DFT results

| formula | space group | case | theory | remark | result | measured |
|---|---|---|---|---|---|---|
| PbFCl-type BaFI | - | - | r2SCAN | - | mean electronic relative permittivity 3.467; long-wavelength refractive index (mean over directions) 1.862; birefringence (extraordinary less ordinary index) -0.042 | - |
| rock-salt NaCl | Fm-3m | - | BLYP | - | mean electronic relative permittivity 2.429; long-wavelength refractive index (mean over directions) 1.558; birefringence (extraordinary less ordinary index) 0.000 | electronic permittivity 2.25 (cubic), refractive index 1.5443 (visible light) |
| Mg2RbAgF6 | P4/mmm | 1 + 1 superlattice | PBE | - | mean electronic relative permittivity 2.410; long-wavelength refractive index (mean over directions) 1.552; birefringence (extraordinary less ordinary index) -0.010 | - |
| MoSSe | P63mc | - | PBE+D3(BJ) | - | mean electronic relative permittivity 13.73; long-wavelength refractive index (mean over directions) 3.705 | - |
| MoWS2Se2 | P-6m2, no. 187 | (1,1) superlattice | PBE+D3(BJ) | doubtful | mean electronic relative permittivity 13.32; long-wavelength refractive index (mean over directions) 3.649 | - |
| anatase TiO2 | I4_1/amd, no. 141 | - | PBEsol | - | mean electronic relative permittivity 6.716; long-wavelength refractive index (mean over directions) 2.591; birefringence (extraordinary less ordinary index) -0.113 | electronic permittivity 6.25 (anatase, at 600 nm), refractive index 2.5612 (anatase, at 589.3 nm), size of the birefringence 0.073 (anatase, at 589 nm) |